Calculated properties

mBEEF gives HoY₂O₄I (P4/mmm, No. 123) (cell parameters taken from HoBi₂O₄I) a total magnetic moment per atom of 0.50 μB/atom.
hybrid DFT (HSE06) gives USn (R-3m) (+2.4% uniaxial strain along [0001], other dimensions held) (remark: doubtful: it relaxed to a cell whose proportions differ from the given one's by over 8%) a total magnetic moment per atom of 1.08 μB/atom.
DFT (PBEsol) predicts that CoPdAu₂In (P3m1, No. 156) (+1% [0001] uniaxial strain) has a total magnetic moment per atom of 0.00 μB/atom.
DFT (PBEsol) gives Co5Te8 (C2/m) a total magnetic moment per atom of 0.09 μB/atom.
DFT (r2SCAN) predicts that HfTiCoIn (P4mm, No. 99) (+2% [110] uniaxial strain) has a total magnetic moment per atom of 0.38 μB/atom.
r2SCAN-L predicts that BaMn₂Al₂ (I4/mmm, No. 139) (cell parameters taken from BaMn₂Sn₂) has a total magnetic moment per atom of 0.00 μB/atom.
DFT (r2SCAN) gives AgMnTiS₄ (Imma, No. 74) a total magnetic moment per atom of 0.00 μB/atom.
DFT (PBEsol) gives MnFe2PtNi2 (P4mm) (-1% biaxial strain in the (001) plane) (remark: doubtful) a total magnetic moment per atom of 0.00 μB/atom.